crystal & symmetry & theory & magnetic moment per atom [μB/atom] \\
\hline
CuAlS2 & Pna21 & r2SCAN & 0.0 \\